DFT results

When an In atom (bonded to 6 O; 3.40 Å from the defect) at interstitial H (charge -1; as a hydroxyl; nearest metals Zn at 2.3 Å, Zn at 2.4 Å, Zn at 2.5 Å, In at 2.8 Å and Zn at 3.0 Å) in a-In-Zn-O (cation ratio In:Zn = 1:2) is calculated with DFT-r2SCAN (remark: not checked against measurements; a learned potential made the glass; metals trap two of the electrons, and in HSE06 such forms are almost never as stable as charge +1; without the cell's charged background, about 0.2 eV higher per unit of positive charge; with the core hole its sign may differ), the initial-state indium 1s core-electron binding energy minus its mean value in the film without defects is -0.41 eV and the In 1s binding energy shift in the initial-state approximation, relative to the same atom without the defect is -0.11 eV.

We ran HSE06//r²SCAN+rVV10 on silicon (100) surface, initially bare with p(2×2) buckled dimers, after adsorption of 6.8 × 10¹⁴ HCl molecules/cm² (1.18 nm² slab cell) (remark: a rebuilt layer, which a real surface needn't reach; r2SCAN+rVV10 missed its lab check on level shifts) and found that its HOMO level of the slab relative to vacuum is -6.39 eV and its E_CBM − E_vac of the slab is -4.33 eV.

When wurtzite AlN with 16.7% Mg and 8.33% Ta on the cation sublattice ((0001) film, -2% biaxial strain, one Al36Mg8Ta4N48 SQS) is calculated with r²SCAN+rVV10 (remark: this method missed its lab check), the kt² is 5.8 %.

When an O atom (neighbours Zn at 1.96 Å (which has 4 O), In at 2.18 Å (6 O), In at 2.19 Å (6 O), In at 2.20 Å (6 O)) in amorphous In-Ga-Zn oxide (In:Ga:Zn = 5:1:3) (defect-free, quenched sample 1, 1 eV broadening, energy scale calibrated to ZnO's measured peak) is calculated with LAK with a full core hole on r²SCAN geometries (remark: such values missed their lab check; a learned potential made the glass), the O K-edge onset energy (σ = 0.25 Mb) is 531.63 eV, the O K-edge absorption centroid position in the 528–548 eV window is 538.52 eV, the oxygen K-edge absorption peak energy (1st of 3 peaks) is 535.5 eV, the hν at the 2nd of 3 O K-edge absorption maxima is 537.2 eV and the O K-edge XANES peak position (peak 3 of 3) is 541.6 eV.

We ran PBEsol on HSE06 geometries on the (Li_Zn–N_O) defect complex in InGaZnO4 [#10] (Ga and Zn ordered in rows, charge +3, spin 1/2, on the O site with 2 Ga and 2 Zn at a mean 1.99 Å, about C1 symmetry, nucleus: Ga with 5 O at 1.86 to 2.12 Å, 3.25 Å from the atom with the most spin) and found that its e²qQ/h for ⁶⁹Ga is 40.3 MHz and its net spin within the atom's Voronoi cell is 0.008 electrons.

When an unsupported 5-cation-layer HfO2 (-111) slab cleaved from the monoclinic P21/c phase (adsorbate density 3 HCl/44 Å² on each face) is calculated with r²SCAN on r²SCAN+rVV10 geometries (remark: not checked against measurements), the E_surf (mean of both faces, relative to the crystal and free HCl at 0 K) is -0.20 J m⁻², the energy above the monoclinic bulk (space group P21/c), with HCl referenced to the free molecule at 0 K is -54.6 meV per cation and the binding energy per adsorbed HCl relative to the pristine film (negative for favorable binding) is -1.326 eV.

We ran DFT-r2SCAN on an extra Mg atom in amorphous Al2SiO5 (charge +2, mean over cells' lowest sites) (remark: this method missed its lab check; a learned potential made the glass) and found that its shortest Mg–X distance (X = any atom) is 2.07 angstrom.

We ran LAK on r²SCAN geometries on a Zn atom (with a share of the trapped electrons; neighbours O at 1.87, 2.19 and 2.22 Å; nearest metal In at 2.46 Å; 2.41 Å from the defect) at an O vacancy holding one H (charge -1; as H on metal; the missing O was bonded to 1 In, 1 Ga and 2 Zn; nearest metals In at 1.9 Å, Ga at 1.9 Å, Zn at 2.4 Å, Zn at 2.4 Å and Zn at 3.4 Å) in amorphous In-Ga-Zn-O (In:Ga:Zn = 2:1:3) (remark: such values missed their lab check; a learned potential made the glass; it may ionize in a larger cell; metals trap two of the electrons, and in HSE06 such forms are almost never as stable as charge +1) and found that its ⁶⁷Zn NMR quadrupolar coupling parameter C_Q is -39.2 MHz and its asymmetry parameter η of the electric field gradient tensor is 0.09.